{"compound": "Al (aluminum)", "space_group": "No. 225", "system": "random substitution of aluminum by titanium, 12.0 per 100 lattice sites", "method": "r²SCAN on PBEsol geometries", "rough share of the projected density of states at the Fermi level (on Al) [%]": 35, "rough share of the projected density of states at the Fermi level (on Ti) [%]": 65}
{"compound": "Al3Sc", "space_group": "Pm-3m", "system": "randomly placed Hf atoms on Sc sites, 12.0 per 100 lattice sites, or 48% of the Sc sites", "method": "r²SCAN on PBEsol geometries", "rough share of the projected density of states at the Fermi level (on Sc) [%]": 34, "rough share of the projected density of states at the Fermi level (on Al) [%]": 32, "rough share of the projected density of states at the Fermi level (on Hf) [%]": 33}
{"compound": "amorphous Ru36Al24C40", "system": "melt-quenched", "method": "r²SCAN on PBEsol geometries", "remark": "some light atoms bonded to each other; not fully relaxed; a learned potential made the glass", "rough share of the projected density of states at the Fermi level (on Ru) [%]": 86, "rough share of the projected density of states at the Fermi level (on Al) [%]": 3, "rough share of the projected density of states at the Fermi level (on C) [%]": 11}
{"compound": "Rh (metallic rhodium)", "space_group": "No. 225", "system": "random substitution of rhodium by titanium, 12.0 per 100 lattice sites", "method": "r²SCAN on PBEsol geometries", "rough share of the projected density of states at the Fermi level (on Rh) [%]": 94, "rough share of the projected density of states at the Fermi level (on Ti) [%]": 6}
{"compound": "Ru₂₄W₃₆C₄₀ (amorphous)", "system": "melt-quenched", "method": "r²SCAN on PBEsol geometries", "remark": "some light atoms bonded to each other; not fully relaxed; a learned potential made the glass", "rough share of the projected density of states at the Fermi level (on Ru) [%]": 46, "rough share of the projected density of states at the Fermi level (on W) [%]": 47, "rough share of the projected density of states at the Fermi level (on C) [%]": 7}